Simulation summary

With HSE06 hybrid DFT, we obtain for Mg on the Al site adjacent to a H interstitial defect in aluminium nitride (AlN) (charge +1, spin 1/2, about Cs symmetry, nucleus: N with 3 Al at 1.91 Å and 1 Mg at 2.23 Å, with the most spin) a net p spin on the atom (in its PAW sphere) of 0.415 electrons.
Calculations on an O atom (bonded to 3 Al at 1.77 to 1.80 Å; 2.3 Å from the defect's centre; 2.7 Å into the amorphous Al2O3 from the interface) at an O vacancy (charge 0; 1.7 Å into the amorphous Al2O3 from the interface) in a stack of Al2O3 on cation-terminated In0.5Ga0.5As(001) with HSE06 ΔSCF (remark: atoms' shifts narrowly missed their lab check; one small model of the interface; the alloy is an ordered stand-in; includes a wider rearrangement of the stack; its carriers may lie in a trap of the stack's own) yield a core-level O 1s binding-energy shift (relative to the same atom without the defect) of 1.53 eV.
Calculations on Ge on the La site in A-type lanthanum sesquioxide (charge 0, spin 1/2, about C3v symmetry, nucleus: La with 7 O at 2.36 to 2.76 Å, 3.91 Å from the atom with the most spin, mean of 6 alike) with HSE06 hybrid DFT (remark: this charge is never the stable one; the isotropic part lacks core polarization) yield an isotropic ¹³⁹La hyperfine coupling a of 8.21 MHz and an axial ¹³⁹La hyperfine coupling b (A∥ = a + 2b) of 1.22 MHz.
Calculations on Mg on the Ga site adjacent to O on the As site in gallium monoarsenide (GaAs) (charge 0, Cs symmetry, local vibrational mode: the 3rd highest of 4, shared by the defect's Mg and O) with r2SCAN meta-GGA yield an isotope shift of the harmonic wavenumber (¹⁸O in place of ¹⁶O at the defect's O) of -4.7 cm-1 and an isotope shift of the harmonic wavenumber (²⁶Mg in place of ²⁴Mg at the defect's Mg) of -5.3 cm-1.
With r2SCAN on r2SCAN+rVV10 geometries, we obtain for a vacuum-separated Hf0.5Zr0.5O2 (011) slab containing 8 cation planes and constructed from the non-centrosymmetric orthorhombic structure (space group Pca2_1) (polar axis along c, alternating Hf and Zr planes, clean surfaces) (remark: not checked against measurements; includes the effect of the field from its faces' net charge; it may have no barrier to the lower form; only metastable) an excess energy per surface area (mean of both faces, relative to the crystal) of 1.777 J/m² and an energy relative to the bulk monoclinic (P21/c) phase of 574.4 meV per cation.
With r2SCAN meta-GGA, we obtain for vacancy-assisted Pt migration in rhodium monosilicide (RhSi) (Pnma) (at a Si lattice site with a paired Si vacancy, cell axes ordered b < a < c) (remark: not checked against measurements; an upper bound; activation energies built on it missed their lab check) a migration barrier (along [010]) of 0.66 eV, a upper bound on the migration barrier (in all three dimensions) of 1.94 eV and a top of the highest hop in which the guest moves (above the lowest guest-vacancy pair) of 0.05 eV.
With r2SCAN meta-GGA, we obtain for N_O near the a-Al2O3/a-InGaZnO4 interface (depth in a-InGaZnO4 = 6.6 Å, relative to interface 2) (remark: one site in one model; a metastable level in HSE06; the glass itself may hold the carrier; includes a wider rearrangement of the stack; an unsure charge correction; its depth differs with its charge; the same calculation in HSE06 missed its lab check) a transition level above valence band of amorphous InGaZnO4 (+3/+2) of 1.25 eV and a transition level above valence band of amorphous InGaZnO4 (+2/+1) of 1.18 eV.
Calculations on Ir(100) with adsorbed CH2C(O)CHC(CH2)O with rev-vdW-DF2 (remark: this method missed its lab check) yield a formation energy (against CH4(g), H2O(g) and H2(g)) of 3.82 eV.